Calculated properties

Formula  System  Method  Remark  Segregation energy from the film's middle (negative if favorable) [eV per Ce]
freestanding (100)-oriented Hf₀.₅Zr₀.₅O₂ thin film 6 cation layers thick, cut from the ferroelectric orthorhombic Pca2_1 phase  polar axis c, Hf and Zr in alternate planes, 1×2 cell, bare, doped with 1 Ce for Hf per 51 Å² cell, dopants in the second cation layer at the face with the lower vacuum level before doping  PBEsol on r²SCAN+rVV10 geometries  the same calculation in r2SCAN+rVV10 missed its lab check  -0.071